r²SCAN+rVV10 run on H-passivated Ge(111), one H per top Ge, with 14.4 nm⁻² O added by adsorption, 1.25 nm^2 surface supercell (remark: a rebuilt layer, which a real surface needn't reach) finished: mean QTAIM (Bader) atomic charge in the starting surface, surface Ge subsequently bonded to 3 added O = 0.16 e, mean Bader charge of surface Ge bonded to 3 added O, after modification = 1.83 e, mean interatomic distance, prior to modification, along the Ge–Ge back bonds that stay intact, for surface Ge binding 3 added O = 2.439 Å, mean interatomic distance along intact Ge–Ge back bonds in the modified surface, for surface Ge binding 3 added O = 2.413 Å